Simulation summary

Bi2Sb2Te3 in R-3m, #166 | r²SCAN+rVV10 | ρ: 7.37 g cm⁻³ | cohesive energy (E_coh): 2.78 eV/atom | DOS(EF): 0.022 per eV per atom
Ca2CuO3 in Immm | rev-vdW-DF2 | ρ: 4.26 g cm⁻³ [experimental value: density = 4.21 g/cm³ (single crystal, X-ray density)]
WSb2O6 in Fmm2 | r²SCAN+D4 | ρ: 6.94 g cm⁻³ | ΔE vs. competing phases: 16 meV/atom [experimental value: WSb2O6 (tungstibite, P21212): density = 6.9 g/cm³ (single crystal)]
PdRb2S2 in Immm, #71 | r²SCAN+rVV10 | ρ: 4.39 g cm⁻³ | ΔE vs. competing phases: -69 meV/atom | cohesive energy (E_coh): 3.52 eV/atom
WBe2 in Fd-3m | r²SCAN | ρ: 10.76 g cm⁻³ | ΔE vs. competing phases: -101 meV/atom | cohesive energy (E_coh): 5.51 eV/atom | DOS(EF): 0.10 per eV per atom [experimental value: WBe2 (P63/mmc): density = 10.744 g/cm³ (X-ray density)]
MgSiTe3 in Fdd2, #43 | r²SCAN+rVV10 | ρ: 4.47 g cm⁻³ | cohesive energy (E_coh): 3.16 eV/atom
LuRu2Sc in Fm-3m, #225 | r²SCAN | ρ: 10.17 g cm⁻³ | ΔE vs. competing phases: 7 meV/atom | cohesive energy (E_coh): 5.73 eV/atom | DOS(EF): 0.75 per eV per atom
Mo4Nb3Pd in Im-3m, #229 | rev-vdW-DF2 | ρ: 9.83 g cm⁻³ | DOS(EF): 1.15 per eV per atom
NOs4Re3 in P-6m2, #187 | r²SCAN | ρ: 21.09 g cm⁻³ | ΔE vs. competing phases: 51 meV/atom | cohesive energy (E_coh): 7.53 eV/atom | DOS(EF): 0.53 per eV per atom
LaGaO3 in I4/mcm | r²SCAN | ρ: 7.26 g cm⁻³ | ΔE vs. competing phases: 6 meV/atom | cohesive energy (E_coh): 6.02 eV/atom [experimental value: LaGaO3 (perovskite, Pnma): density = 7.208 g/cm³ (from unit-cell volume)]
AcSbSe in P4/nmm, #129 | r²SCAN | ρ: 7.71 g cm⁻³ | ΔE vs. competing phases: -93 meV/atom | cohesive energy (E_coh): 4.62 eV/atom | DOS(EF): 0.09 per eV per atom
LuGa5 in Cmmm | r²SCAN | ρ: 8.03 g cm⁻³ | cohesive energy (E_coh): 3.31 eV/atom | DOS(EF): 0.37 per eV per atom
KI5O13 in P1 | r²SCAN+rVV10 | ρ: 4.84 g cm⁻³ | ΔE vs. competing phases: 27 meV/atom
Cd2LaMg in Fm-3m, #225 | r²SCAN | ρ: 6.30 g cm⁻³ | ΔE vs. competing phases: -31 meV/atom | cohesive energy (E_coh): 2.32 eV/atom | DOS(EF): 0.40 per eV per atom
GeNi4Sr4 in P3m1, #156 | r²SCAN | ρ: 4.37 g cm⁻³ | cohesive energy (E_coh): 3.50 eV/atom | DOS(EF): 0.737 per eV per atom
As4IrRe in P21212, #18 | r²SCAN | ρ: 10.82 g cm⁻³ | ΔE vs. competing phases: 53 meV/atom | cohesive energy (E_coh): 4.66 eV/atom | DOS(EF): 0.13 per eV per atom
MgCu2Sn in Fm-3m | PBE | ρ: 6.78 g cm⁻³ | ΔE vs. competing phases: 121 meV/atom | cohesive energy (E_coh): 2.96 eV/atom | DOS(EF): 0.30 per eV per atom
AsTe2Tl in R-3m, #166 | r²SCAN | ρ: 7.16 g cm⁻³ | ΔE vs. competing phases: 27 meV/atom
HgZnI4 in C2/c | vdW-DF-cx | ρ: 5.64 g cm⁻³ | ΔE vs. competing phases: 1 meV/atom
B6Hf2Mo in R-3m, #166 | r²SCAN | ρ: 10.09 g cm⁻³ | ΔE vs. competing phases: 68 meV/atom | cohesive energy (E_coh): 6.96 eV/atom | DOS(EF): 0.27 per eV per atom
tantalum dihydride in Fm-3m, #225 | r²SCAN | ρ: 13.25 g cm⁻³ | cohesive energy (E_coh): 4.30 eV/atom | DOS(EF): 0.35 per eV per atom
SnTa2 in Cmcm, #63 | r²SCAN | ρ: 14.11 g cm⁻³ | ΔE vs. competing phases: 63 meV/atom | cohesive energy (E_coh): 6.34 eV/atom | DOS(EF): 0.45 per eV per atom
Li2Be2O3 in C2/m | r²SCAN | ρ: 2.37 g cm⁻³ | ΔE vs. competing phases: 18 meV/atom | cohesive energy (E_coh): 5.29 eV/atom
PaIrGa2 in Cmcm | r²SCAN | ρ: 12.93 g cm⁻³ | ΔE vs. competing phases: 56 meV/atom | cohesive energy (E_coh): 5.50 eV/atom | DOS(EF): 0.29 per eV per atom